Task: estimate the r2SCAN result for La3Mg4In4 (Immm).
Answer: 5p-projected electron count per In site in the occupied bands 2.9 and band center ε_5p − E_F of occupied In states -1.50 eV

Task: estimate the r2SCAN result for Sr2CaPdPt6B2 (R-3m).
Answer: Sr 4d projected DOS at the Fermi level (states/eV per Sr atom) 0.18, Ca 3d projected DOS at the Fermi level (states/eV per Ca atom) 0.064, Pd 4d projected DOS at the Fermi level (states/eV per Pd atom) 0.14, Pt 5d projected DOS at the Fermi level (states/eV per Pt atom) 0.11 and B 2p projected DOS at the Fermi level (states/eV per B atom) 0.16

Q: What does r2SCAN give for Y3Pd2Cu4 (C2/m, #12)?
A: The N(E_F) is 0.62 per eV per atom.

Task: estimate the r2SCAN result for Ba2Co2P2N (C2/m).
Answer: N(E_F) 0.20 per eV per atom

Q: What does r2SCAN give for AuGaAl (P4/nmm, #129)?
A: The reflectance at 450 nm is 56 %, the reflectance at 550 nm is 46 %, the reflectance at 633 nm is 57 % and the reflectance at 650 nm is 61 %.

Task: estimate the r2SCAN+rVV10 result for Rb2GaAs2 (P21/c, #14).
Answer: 4p-projected electron count per Rb site in the occupied bands 6.0, occupied Rb 4p band center relative to the valence band maximum -11.90 eV, 4s-projected electron count per Ga site in the occupied bands 1.1, occupied Ga 4s band center relative to the valence band maximum -6.72 eV, 4p-projected electron count per Ga site in the occupied bands 2.0 and 4s-projected electron count per As site in the occupied bands 1.6

Q: What does r2SCAN give for V5As4 (I4/m, #87) (remark: metallic, and in good metals electrons carry most of the heat)?
A: The K/G is 1.38, the longitudinal acoustic velocity is 5.22 km s⁻¹, the shear-wave speed c_s is 3.17 km s⁻¹, the average sound velocity is 3.50 km s⁻¹, the θ_D is 418 K and the minimum lattice contribution to the thermal conductivity is 1.0 W/m-K.

Q: What does r2SCAN+rVV10 give for Ni5AlTe2 (I4/mmm, #139)?
A: The N(E_F) is 0.36 per eV per atom.

Q: What does r2SCAN give for TiCoPdCu (P4mm, #99)?
A: The volume is 13.2 Å3/atom.

Task: estimate the r2SCAN result for WAl5 (R-3c, #167).
Answer: ħω_p 3.96 eV, RMS Fermi velocity 6.14 ×10⁵ m/s, figure of merit ρ_0λ 21.5 ×10⁻¹⁶ Ω m², minimum plasma frequency 3.92 eV, plasma frequency along the direction where it is highest 3.98 eV and ρλ along the most favorable axis 21.0 ×10⁻¹⁶ Ω m²

Task: estimate the r2SCAN result for Rb3YAc2O6 (C2/m, #12).
Answer: conduction-band density-of-states effective mass 0.47 m_0, conduction band effective density of states N_c at room temperature 8.2e+18 cm^-3, energy separation to the next conduction band 1.08 eV, hole mass 3.2 m_0, hole DOS effective mass 11 m_0 and valence-band effective DOS at room temperature 9.1e+20 cm^-3

Q: What does r2SCAN give for LaIr (Cmcm, #63)?
A: The principal EFG component V_zz at the La site is 4.87 ×10²¹ V/m², the asymmetry parameter η of the La EFG tensor is 0.61, the abs(C_Q) for La is 24.3 MHz and the highest-frequency La NQR line is 5.00 MHz.

Task: estimate the HSE06 result for La2CrN4 (Pnma, #62).
Answer: calculated lowest direct bandgap 2.52 eV and calculated fundamental gap including spin–orbit effects 2.44 eV

Q: What does r2SCAN+U give for CsMnO2 (C2/c, #15)?
A: The average Bader volume per Cs atom is 39.0 Å^3, the average Bader volume per Mn atom is 12.4 Å^3 and the average Bader volume per O atom is 18.5 Å^3.

Q: What does r2SCAN give for Y6NiIr5 (Cmmm)?
A: The worst-axis ρ_0λ is 20.1 ×10⁻¹⁶ Ω m² and the degree of transport spin polarisation is 41 %.

Task: estimate the r2SCAN + spin-orbit coupling result for Na4ThSe4 (C2/m, #12).
Answer: hole-band spin splitting 0.00 meV, α (VB spin splitting) 0.00 eV Å, energy separation of the spin-split conduction bands 0.00 meV and spin-splitting coefficient α_CB 0.00 eV Å